CsFeZrTe3 (Cmcm, #63) was studied in r2SCAN+rVV10, where its magnetic moment per atom equals 0.00 Bohr magnetons per atom. Na2TiO3 (Cc, #9) was studied in HSE06 hybrid DFT, where its average volume per atom equals 14.8 Å³ per atom. Within HSE06 hybrid DFT, Si2O3ClF (P3, #143) is found to have a computed lowest direct bandgap of 7.57 eV. MnVF6 (R-3, #148) was studied in r2SCAN+U, where its average volume per atom equals 13.2 Å³ per atom. Mn2Fe6C (Fm-3m) was studied in r2SCAN meta-GGA, where its magnetic moment per atom equals 0.26 Bohr magnetons per atom. C2O2N2S2 (P21212) was studied in r2SCAN+D4, where its magnetic moment per atom equals 0.00 Bohr magnetons per atom. Sr3Lu8ZnO16 (Pm, #6) was studied in HSE06 hybrid DFT, where its average volume per atom equals 13.7 Å³ per atom. Within DD-r2SCANH with spin-orbit coupling, (Br2)(Cl2)(ICl3) (P1, #1) is found to have a computed band gap of 3.00 eV. ordered Cs0.5Li0.5Au (I-4m2, #119) was studied in GGA-PBE, where its magnetic moment per atom equals 0.00 Bohr magnetons per atom. FeSbOF6 (Ima2, #46) was studied in r2SCAN+U, where its magnetic moment per atom equals 0.00 Bohr magnetons per atom. Within HSEsol, Y4OsBrCl3 (P-1, #2) is found to have a computed band gap of 1.20 eV. Within DD-RSH-CAM with spin-orbit coupling, Sr2PI (R-3m, #166) is found to have a computed bandgap difference (lowest direct − fundamental, DD-RSH-CAM) of 0.14 eV.